formula & space group & system & theory & remark & ⁹¹Zr Fermi contact term A_iso [MHz] \\
\hline
monoclinic zirconium oxide & - & Ba(Zr), charge -1, spin 1/2, about C1 symmetry, nucleus: Zr with 7 O at 2.01 to 2.74 Å, 2.74 Å from the atom with the most spin & r2SCAN on HSE06 geometries & this charge is never the stable one; the isotropic part is numerically unsure by about 3 MHz; the isotropic part lacks core polarization; in a test radical the isotropic part was over 25% off the all-electron value & 9.09 \\
HfZrO4 (hafnium zirconate) & Pc, No. 7 & C(O)-Ti(Hf) complex, polar orthorhombic phase, Hf and Zr in alternate (001) planes, charge +1, spin 1/2, on the O site with 2 Hf and 1 Zr at a mean 2.11 Å, about C1 symmetry, nucleus: Zr with 6 O at 2.03 to 2.28 Å and 1 C at 2.59 Å, 2.59 Å from the atom with the most spin & PBEsol on HSE06 geometries & hardly checked against measurements for such a metal; this charge is never the stable one; the isotropic part is numerically unsure by about 3 MHz; the isotropic part lacks core polarization & -66.8 \\